{"formula": "cubic InP(110)/cubic Bi₄Si₃O₁₂(110) heterointerface", "xc": "r²SCAN+rVV10 with HSE06 band edges", "VBO (film − the substrate) [eV]": 1.69}
{"formula": "cubic ZnSe(110)/perovskite YScO₃(001) heterointerface", "xc": "r²SCAN+rVV10 with HSE06 band edges", "VBO (film − the substrate) [eV]": 1.44, "CBO (film − the substrate) [eV]": -2.52}
{"formula": "P-4m2 AlInAs2(100) [zincblende (110)] on I-42m Cu2HgSiTe4(001)", "xc": "r²SCAN+rVV10 with HSE06 band edges", "VBO (film − the substrate) [eV]": -0.58, "CBO (film − the substrate) [eV]": 0.12}
{"formula": "hexagonal MoTe₂(0001)/cubic ZrO₂(111) heterointerface", "xc": "r²SCAN+rVV10 with HSE06 band edges", "VBO (film − the substrate) [eV]": 2.21, "CBO (film − the substrate) [eV]": -1.58}
{"formula": "F-43m BeTe(111)B on Pmn21 Cu2HgSiSe4(010)", "xc": "r²SCAN+rVV10 with HSE06 band edges", "VBO (film − the substrate) [eV]": 0.43, "CBO (film − the substrate) [eV]": 1.77}